C15 TaBe2 (P = 6 GPa) was studied in PET-OMAD-S (machine-learned potential) (remark: without LO-TO splitting), where its highest-frequency Γ mode without LO–TO splitting equals 644 1/cm.
Within PET-OMat-S (machine-learned potential), MgBe3S3Se (R3m) (remark: without LO-TO splitting) is found to have a highest-frequency Γ mode without LO–TO splitting of 612 1/cm.